First-principles data

[DFT (r2SCAN)] Zr2InN0.75C0.25 (space group P63/mmc), chemically disordered alloy: mixing energy = -10.6 meV/atom, interaction parameter = -0.226 eV per shared site, density = 7.29 g/cm³, volume above Vegard's law = -0.1 %
[DFT (r2SCAN)] Sr4Hf0.714Ti2.286O10 (space group I4/mmm), chemically disordered alloy: mixing energy = 5.3 meV/atom, interaction parameter = 0.167 eV per shared site, density = 5.59 g/cm³, volume above Vegard's law = 0.0 %
[r2SCAN+rVV10] Bi2Ge0.5Mn0.5Te4 (space group R-3m), chemically disordered alloy: mixing energy = -1.4 meV/atom, interaction parameter = -0.040 eV per shared site, net spin moment = 0.00 μB/atom, density = 7.32 g/cm³, volume above Vegard's law = -0.3 %
[r2SCAN+U] Ni0.5Co0.5TiO3 (space group R-3), chemically disordered alloy: mixing energy = 1.0 meV/atom, interaction parameter = 0.021 eV per shared site, net spin moment = 0.00 μB/atom, density = 5.02 g/cm³, volume above Vegard's law = 0.0 %